Calculated properties

r2SCAN with HSE06 band edges predicts that a Mn substitutional on Nb (Mn<sub>Nb</sub>) in sulvanite-type copper niobium sulfide has a unpaired electrons (charge 0) of 2, a unpaired electrons (charge -1) of 3 and a unpaired electrons (charge -2) of 4.
r2SCAN with HSE06 band edges predicts that W on Ti's site in tetragonal BaTiO3 (space group P4mm) (remark: further charges may be stable; By its imaginary polar vibration the perfect crystal would distort at 0 K, and these numbers are for the undistorted form) has a unpaired electrons (charge +2) of 0.00 and a unpaired electrons (charge +1) of 1.
r2SCAN with HSE06 band edges predicts that a silicon substitutional on arsenic (Si_As) in AgSnO(AsO4) (space group C2/c) (remark: further charges may be stable) has a unpaired electrons (charge 0) of 1 and a unpaired electrons (charge -1) of 0.00.
r2SCAN with HSE06 band edges gives an In substitutional on Cd (In<sub>Cd</sub>) in trigonal barium cadmium tantalate (space group P-3m1) (remark: further charges may be stable) a unpaired electrons (charge +1) of 0.00 and a unpaired electrons (charge 0) of 1.
r2SCAN with HSE06 band edges predicts that a Ga monovacancy (V<sub>Ga</sub>) in tetragonal Cu<sub>2</sub>InGaS<sub>4</sub> (space group I-4) (remark: further charges may be stable) has a unpaired electrons (charge -1) of 2, a unpaired electrons (charge -2) of 1 and a unpaired electrons (charge -3) of 0.00.
r2SCAN+rVV10 with HSE06 band edges predicts that antisite Sb on the Al sublattice (Sb<sub>Al</sub>) in orthorhombic GaAl<sub>4</sub>Sb<sub>5</sub> (space group Imm2) (Wyckoff position 4d (0, 0.4, 0.0)) has a unpaired electrons (charge +2) of 0.00, a unpaired electrons (charge +1) of 1, a unpaired electrons (charge 0) of 0.00, a unpaired electrons (charge -1) of 1 and a unpaired electrons (charge -2) of 0.00.
r2SCAN with HSE06 band edges predicts that Sb on Ge's site in Ag2HgGeS4 (space group I-42m) has a unpaired electrons (charge +1) of 0.00 and a unpaired electrons (charge 0) of 1.
r2SCAN+rVV10 with HSE06 band edges gives an O substitutional on F (O<sub>F</sub>) in triclinic CaSn<sub>2</sub>F<sub>6</sub> (space group P-1) (Wyckoff 2i, at 0.41 0.94 0.11 in direct coordinates) a unpaired electrons (charge +3) of 0.00, a unpaired electrons (charge +2) of 1, a unpaired electrons (charge +1) of 0.00 and a unpaired electrons (charge -1) of 0.00.